When Ag5Cu4 (space group P31m) is calculated with GGA-PBEsol, the DOS near EF (about ±0.4 eV) is 0.258 states/eV per atom.
When I substituting for S in Hf2S (space group P63/mmc) (1 in 8) is calculated with r²SCAN, the DOS near EF (about ±0.4 eV) is 0.487 states/eV per atom.
When a Ta2Ni3(1 1 0) slab (space group P4/nmm) (film thickness 8.9 Å) is calculated with r²SCAN+rVV10, the surface formation energy is 2.72 J/m².
When Zr4IrGa (space group P4/mcc) is calculated with r²SCAN, the DOS near EF (about ±0.4 eV) is 1.132 states/eV per atom.
When VP4 (space group C2/c) is calculated with r²SCAN, the V–neighbour distance averaged over the 6 closest atoms is 2.379 Å.
When LaHf2Zn9 (space group R-3m) is calculated with GGA-PBEsol, the DOS near EF (about ±0.4 eV) is 0.654 states/eV per atom.
We ran WC on a RbK2Bi(11-20) slab (space group P-6m2) (film thickness 12.4 Å) and found that its valence band maximum below the vacuum level is 1.75 eV.
When AuSn4 (space group I4_1/a) is calculated with BEEF-vdW, the DOS near EF (about ±0.2 eV) is 0.503 states/eV per atom.